Simulation summary

Ta2Ru3 (space group I4/mmm) | r²SCAN | stiffness coefficient c<sub>11</sub> 376 GPa | stiffness coefficient c<sub>12</sub> 259 GPa | stiffness coefficient c<sub>13</sub> 166 GPa | stiffness coefficient c<sub>33</sub> 363 GPa | stiffness coefficient c<sub>44</sub> 84.7 GPa | stiffness coefficient c<sub>66</sub> 127 GPa
C<sub>12</sub>H<sub>14</sub>FeN<sub>2</sub>O<sub>2</sub>S<sub>2</sub> (space group P-1) | r2SCAN+rVV10 | E(VB) − E(VB−1) 0.00 eV
Li<sub>3</sub>Pd<sub>4</sub>Sb (space group I4/mmm) | r²SCAN | CIE 1976 lightness 79 | a* 1 | b* (CIELAB color) 4 | colour coordinate C* (CIELAB) 4
Mg<sub>3</sub>Pd<sub>4</sub>In<sub>2</sub> (space group P-3m1) | r²SCAN | enthalpy of formation -0.63 eV atom⁻¹
Ti<sub>2</sub>MoIn (space group P4/mmm) | r²SCAN | distance between the nearest titanium and molybdenum atoms 2.72 Å | distance between the nearest titanium and indium atoms 2.94 Å
Ti<sub>3</sub>PtC (space group Cmcm) | r²SCAN | titanium 3d density of states at the Fermi energy per eV per titanium atom 0.59 | platinum 5d density of states at the Fermi energy per eV per platinum atom 0.25 | carbon 2p density of states at the Fermi energy per eV per carbon atom 0.048
Ag<sub>2</sub>Zn (space group P-62m) | r²SCAN | imaginary part of the dielectric constant due to interband transitions at 3 eV 4.3 | imaginary part of the dielectric constant due to interband transitions at 5 eV 3.6
SrZn4Si2 (space group Cmmm) | r²SCAN | stiffness coefficient c<sub>44</sub> 32.4 GPa | stiffness coefficient c<sub>55</sub> 41.0 GPa | stiffness coefficient c<sub>66</sub> 26.6 GPa
Ti<sub>8</sub>Ge<sub>2</sub>C<sub>3</sub>N<sub>3</sub> (space group P-3m1) | r²SCAN | intraband plasma frequency 3.16 eV | RMS Fermi velocity 3.63 ×10⁵ m/s | ρ<sub>0</sub> × λ 20.0 ×10⁻¹⁶ Ω m² | minimum plasma frequency 1.92 eV | plasma frequency along the direction where it is highest 3.63 eV | resistivity × MFP along the best axis 15.7 ×10⁻¹⁶ Ω m²
HfZrMnCo (space group F-43m) | r²SCAN | unscreened Drude ħω_p 3.48 eV | lowest bulk plasmon energy 18.68 eV | opaque-surface solar absorptance α<sub>sol</sub> 44 % | visible transmittance T<sub>vis</sub> at a film thickness of 10 nm 21 % | average interband ε₂ between 800 and 2500 nm 39
ScRhPtSn (space group I-4m2) | r²SCAN | total DOS at the Fermi energy calculated with SOC 0.25 per eV per atom
Ba<sub>2</sub>Ca(HPO<sub>4</sub>)<sub>2</sub>(H<sub>2</sub>PO<sub>4</sub>)<sub>2</sub> (space group P2<sub>1</sub>/c) | r²SCAN | electron DOS effective mass 0.49 m_e | 300 K effective density of conduction-band states N<sub>C</sub> 8.7e+18 cm^-3 | energy distance from the lowest conduction band to the next 0.84 eV | hole mass 15 m_e | hole DOS mass m<sub>dh</sub> 16 m_e | valence band effective density of states N<sub>v</sub> at 300 K 1.6e+21 cm^-3
SnAs<sub>3</sub> (space group Pmm2) | r²SCAN | width of the photon-energy range with hyperbolic dispersion 0.60 eV | average interband ε₂ between 800 and 2500 nm 19
Li2La2Rh4B (space group I4/mmm) | r²SCAN | average atomic basin volume of lithium from Bader analysis 3.4 Å³ | average atomic basin volume of lanthanum from Bader analysis 20.2 Å³ | average atomic basin volume of rhodium from Bader analysis 22.9 Å³ | average atomic basin volume of boron from Bader analysis 10.2 Å³
ScRh<sub>2</sub>Ga (space group Fm-3m) | r²SCAN | calculated band gap 0.00 eV
Bi2ZnZrO6 (space group R3) | r²SCAN | CBM effective mass 0.68 m_e
CrFeRu2 (space group P4/mmm) | r²SCAN | enthalpy of formation 0.10 eV atom⁻¹
GeSb<sub>3</sub>Se<sub>6</sub> (space group R3) | r2SCAN+rVV10 | volume 30.0 Å³/atom
C<sub>12</sub>H<sub>32</sub>Er<sub>2</sub>O<sub>22</sub> (space group P-1) | r2SCAN+rVV10 shifted to the HSE06 gap | n(589 nm) at 30° from the a axis 1.57 | refractive index n for 589 nm light polarised at 47° to the c axis 1.58 | refractive index for 589 nm light polarised at an angle of 43° to the b-axis 1.61
CrB-type LaGa (space group Cmcm) | r²SCAN | enthalpy of formation -0.69 eV atom⁻¹
Sm<sub>4</sub>N<sub>2</sub>S<sub>3</sub> (space group C2/m) | r²SCAN | CBM effective mass 1.10 m_e
BaCu2(AsO4)2 (space group P-1) | r2SCAN+U | average spin moment m<sub>s</sub> per Cu site including the moments it induces 1 Bohr magnetons
C14H20CoCuN4O12 (space group P-1) | r2SCAN+rVV10 | stiffness coefficient c<sub>11</sub> 26.7 GPa | stiffness coefficient c<sub>12</sub> 21.3 GPa | stiffness coefficient c<sub>13</sub> 21.3 GPa | stiffness coefficient c<sub>22</sub> 70.4 GPa | stiffness coefficient c<sub>23</sub> 11.3 GPa | stiffness coefficient c<sub>33</sub> 45.5 GPa
Mn<sub>2</sub>Ni<sub>4</sub>Zn<sub>3</sub> (space group P-3m1) | r²SCAN | imaginary part of the dielectric constant due to interband transitions at 3 eV 13 | imaginary part of the dielectric constant due to interband transitions at 5 eV 5.9